Computed values

Calculations on tetragonal W3Nb2Zr [P4/mmm] with HISS yield a theoretical band gap of 0.0 eV.

Calculations on monoclinic In2MgS2Te2 [C2] with DFT-PBEsol yield a theoretical band gap of 1.1 eV.

With HISS, we obtain for rhombohedral BiYMn2O6 [R3] a theoretical band gap of 2.4 eV.

Calculations on LiBaSrCuO4 [Pmmm] with PBEsol+U yield a theoretical band gap of 0.3 eV.

With DFT (LDA), we obtain for hexagonal BaKSb [P6_3/mmc] a theoretical band gap of 0.2 eV.

Calculations on trigonal HgMn2Mg3S6 [P3m1] with B3PW91 (remark: not the ground state) yield a theoretical band gap of 2.4 eV.

With DFT (r2SCAN), we obtain for orthorhombic V2Mg3O8 [Cmce] a theoretical band gap of 3.7 eV. Measurements on it find an optical gap of 3.85 eV (fundamental absorption boundary, optical absorption).

Calculations on monoclinic Sr5BaS2Se4 [C2/m] with HISS yield a theoretical band gap of 3.4 eV.

With hybrid DFT (HSE06), we obtain for rhombohedral ZnSnSe2 [R3m] a theoretical band gap of 1.0 eV.

Calculations on tetragonal AlCuRuPt [P4_2/mmc] (lattice fixed to that of PtAgCuAl) with DFT-PBEsol yield a theoretical band gap of 0.0 eV.

With rev-vdW-DF2, we obtain for monoclinic NbB [P2_1/m] a theoretical band gap of 0.0 eV. In the lab, NbB (B_f, Cmcm) shows a band gap of 0 eV (a metal, no gap).

With DD-r2SCANH, we obtain for tetragonal AgYBa2O4 [P4/mmm] a theoretical band gap of 3.9 eV.

Calculations on tetragonal Mo4Ta [I4/mmm] with r2SCAN+SOC yield a theoretical band gap of 0.0 eV.

With rMS-RPBEl, we obtain for Ti6AgSb2 [P-62m] a theoretical band gap of 0.0 eV.

With TASK, we obtain for wurtzite BeO [P63mc] (+1.2% uniaxial strain along [1-100]) a theoretical band gap of 9.8 eV. In the lab, unstrained BeO (P63mc) shows a band gap of 10.6 eV.

Calculations on chalcopyrite AgInSe2 [I-42d] with hybrid DFT (HSE06) yield a theoretical band gap of 0.9 eV. Experimentally, it has a band gap of 1.24 eV (chalcopyrite).